Calculated properties

crystal; symmetry; system; method; remark; result
potassium gold antimonide (K2AuSb); Cmcm; neutral K_i center, periodic cell with 32 atoms; DFT (r2SCAN); doubtful: the moment doesn't fit the electron count, so bands are partly filled on this k-mesh; "total magnetization of the cell 0.501 Bohr magnetons; largest local magnetic moment (spin contribution) 0.060 Bohr magnetons"
Cu3PS4; Pmn21; Cr substituting for Cu (site 1 of 2), 16.7% Cr; SCAN+rVV10; -; "total magnetization of the cell 5 Bohr magnetons; largest local magnetic moment (spin contribution) 4.125 Bohr magnetons"
AlB2N3; P6_3mc; Si_Al center, doped with 25% silicon; rSCAN; -; "total magnetization of the cell 1 Bohr magnetons; largest local magnetic moment (spin contribution) 0.171 Bohr magnetons"
TiSi3C4; P3m1; Ta_Ti center (site 2 of 2), doped with 25% tantalum; DD-r²SCANH; doubtful: the moment doesn't fit the electron count, so bands are partly filled on this k-mesh; "total magnetization of the cell 0.875 Bohr magnetons; largest local magnetic moment (spin contribution) 0.336 Bohr magnetons"
Co2In3; P-3m1; Fe substituting for Co, 1 in 12; DFT-PBEsol; doubtful; total magnetization of the cell 6.478 Bohr magnetons
W2CrSe4Te2; P3m1; neutral V_Cr center, periodic cell with 36 atoms; optB88-vdW; doubtful: the moment doesn't fit the electron count, so bands are partly filled on this k-mesh; "total magnetization of the cell 5.032 Bohr magnetons; largest local magnetic moment (spin contribution) 1.843 Bohr magnetons"
Y6ScAlN8; R-3m; neutral Al-on-N antisite (site 2 of 4), 48-atom cell; r²SCAN+D3(BJ); doubtful: the moment doesn't fit the electron count, so bands are partly filled on this k-mesh; "total magnetization of the cell 1.742 Bohr magnetons; largest local magnetic moment (spin contribution) 0.431 Bohr magnetons"
TaIrZn2; F-43m; Al substituting for Zn (next to 4 Ir and 4 Zn), 1 in 16; HSEsol; doubtful; "total magnetization of the cell 0.250 Bohr magnetons; largest local magnetic moment (spin contribution) 0.028 Bohr magnetons"
Ruddlesden-Popper Ba2ZrO4; -; Ti_Ba center, 1-in-10 replacement; DFT-PBEsol; doubtful: the moment doesn't fit the electron count, so bands are partly filled on this k-mesh; "total magnetization of the cell 1.778 Bohr magnetons; largest local magnetic moment (spin contribution) 0.650 Bohr magnetons"
silver niobium oxide (AgNb3O8); Cm; As_O center (site 7 of 8), 1-in-24 replacement; DFT-PBEsol; doubtful; "total magnetization of the cell 0.236 Bohr magnetons; largest local magnetic moment (spin contribution) 0.029 Bohr magnetons"
hexagonal BaFeO3; -; As_Fe center (site 2 of 2), 1-in-6 replacement; hybrid DFT (HSE06); -; "total magnetization of the cell 17 Bohr magnetons; largest local magnetic moment (spin contribution) 4.119 Bohr magnetons"
bismuth niobium oxide (BiNbO4); P-1; Si_Bi center (6-fold site), 1-in-4 replacement; r²SCAN+rVV10; -; "total magnetization of the cell 1 Bohr magnetons; largest local magnetic moment (spin contribution) 0.149 Bohr magnetons"
wolframite NiWO4; -; Al_W center, doped with 12.5% aluminum; r²SCAN+rVV10; not the ground state; "total magnetization of the cell 17 Bohr magnetons; largest local magnetic moment (spin contribution) 1.760 Bohr magnetons"
AgAlO2; Pna21; Co substituting for Ag, 1 in 8; r²SCAN+rVV10; doubtful: the moment doesn't fit the electron count, so bands are partly filled on this k-mesh; "total magnetization of the cell 2.963 Bohr magnetons; largest local magnetic moment (spin contribution) 2.557 Bohr magnetons"
rubidium manganese iodide (RbMnI3); P6_3/mmc; Cu_Mn center, 1-in-6 replacement; DFT (r2SCAN); -; "total magnetization of the cell 4 Bohr magnetons; largest local magnetic moment (spin contribution) 4.455 Bohr magnetons"
LiMgN; F-43m; neutral N vacancy, 48-atom cell; DFT-PBEsol; doubtful: the moment doesn't fit the electron count, so bands are partly filled on this k-mesh; "total magnetization of the cell 0.778 Bohr magnetons; largest local magnetic moment (spin contribution) 0.010 Bohr magnetons"